{"formula": "4H-SiC", "case": "fluorine dopant on a carbon site paired with a nitrogen interstitial defect, 4H polytype, C(h) site, q = +1, S = 1/2, symmetry ~Cs", "xc": "PBEsol on HSE06 geometries", "remark": "a lower, rearranged state exists", "total spin-up minus spin-down population of the C atoms [electrons]": 0.32, "total spin-up minus spin-down population of the F atoms [electrons]": 0.08, "total spin-up minus spin-down population of the N atoms [electrons]": 0.54, "total spin-up minus spin-down population of the Si atoms [electrons]": 0.06}
{"formula": "gaseous CuBr2⁺", "case": "triplet, cation of: copper dibromide", "xc": "ωB97X-D3(BJ)", "remark": "a ground state's spin is unsure", "charge on the Cu atom from Hirshfeld population analysis (HPA) [e]": 0.48, "partial charge per Br atom (Hirshfeld) [e]": 0.26, "net Hirshfeld spin population at the Cu site": 0.27, "Hirshfeld N_α − N_β for each Br atom": 0.86}
{"formula": "a-HfO2 with a surface OH coverage of 6.7 per nm²", "case": "reaction Hf(NMe2)4 → HfC8H24N4(H)* (in which the surface's O-H bond parts, with what it took from the surface in brackets; Hf(NMe2)4 = tetrakis(dimethylamido)hafnium) at a full inhibitor layer of pivalic acid (bound by tBuCOOH + OH* → C5H9O2* + H2O; 3.3 per nm²), less one molecule per cell,, 1.19 nm² periodic slab, gas held at 10 Pa", "xc": "transition-state theory on rev-vdW-DF2//r2SCAN+rVV10", "remark": "not checked against measurements; an unconfirmed saddle; one patch of a glass that a learned potential made; with estimated vibrations", "lg(k/s⁻¹) for the reaction starting from the adsorbed state, 250 °C": 2.9}
{"formula": "β-Si3N4", "sg": "P6_3/m", "case": "silicon vacancy, -3 charge state, S = 1/2, symmetry close to Cs", "xc": "r2SCAN on HSE06 geometries", "total spin-up minus spin-down population of the N atoms [electrons]": 0.97, "total spin-up minus spin-down population of the Si atoms [electrons]": 0.03}